{"formula": "clean (110) surface of molybdenum", "case": "surface Mo atom (bonded to 10 Mo, and to C of the adsorbate; level with the adsorbate-free surface's top heavy atom; one of 3 alike) beside reacted ZnMe2 (split into CH3Zn (on Mo) and CH3 (on Mo)), coverage 0.89 × 10¹⁴ cm⁻²", "xc": "RPBE ΔSCF on r2SCAN+rVV10 geometries", "remark": "its lab check passed, but had no case like this; other products may be lower", "EB(Mo 3d5/2) (EF = 0, calibrated to one experimental line) [eV]": 227.74, "ΔBE(Mo 3d5/2) vs. the substrate peak [eV]": -0.16}
{"formula": "hydroxylated (001) face of monoclinic-phase HfO2 bearing 7.6 bridging OH groups per square nanometer", "case": "Mo atom (bonded to 2 O and 2 Cl, and to O of the surface) of intact adsorbed MoO2Cl2, coverage 0.95 × 10¹⁴ cm⁻²", "xc": "HSE06 ΔSCF on r2SCAN+rVV10 geometries", "remark": "its lab check passed, but had no case like this; its calibration, in a metal, may not carry over; less sure, as electrons probably drifted into a level that the hole pulls down; functionals disagree widely; less sure for a transition metal in a compound", "EB(Mo 3d5/2) (adsorbate-free surface E_vac = 0, calibrated to one experimental line) [eV]": 238.73}
{"formula": "adsorbate-free hexagonal La2O3(0001)", "case": "Mo atom (in F5Mo; bonded to 5 F, and to O of the surface) of reacted MoF6 (split into F5MoO (with O from the slab, on La) and F (on La)), coverage 0.83 × 10¹⁴ cm⁻²", "xc": "r2SCAN ΔSCF on r2SCAN+rVV10 geometries", "remark": "its lab check passed, but had no case like this; its calibration, in a metal, may not carry over; other products may be lower; a little less sure, as it converged slowly; functionals disagree widely; less sure for a transition metal in a compound", "EB(Mo 3d5/2) (adsorbate-free surface E_vac = 0, calibrated to one experimental line) [eV]": 237.84}
{"formula": "clean (110) surface of tantalum", "case": "Mo atom (bonded to 4 Ta of the surface) of reacted MoCl5 (split into Mo (on Ta) and 5 × Cl (on Ta)), coverage 0.81 × 10¹⁴ cm⁻²", "xc": "r2SCAN ΔSCF on r2SCAN+rVV10 geometries", "remark": "its lab check passed, but had no case like this; its calibration, in a metal, may not carry over; other products may be lower; less sure for a transition metal in a compound", "EB(Mo 3d5/2) (EF = 0, calibrated to one experimental line) [eV]": 226.66}
{"formula": "bare Cu(110)", "case": "Mo atom (in Cl4Mo; bonded to 4 Cl, and to 5 Cu of the surface) of the adsorbed product of the step MoCl5 → MoCl4* + Cl*, coverage 0.93 per nm²", "xc": "PBEsol ΔSCF on r2SCAN+rVV10 geometries", "remark": "its lab check passed, but had no case like this; its calibration, in a metal, may not carry over; the product may have lower forms; about the mean of a spin-split line; less sure for a transition metal in a compound", "EB(Mo 3d5/2) (EF = 0, calibrated to one experimental line) [eV]": 228.06}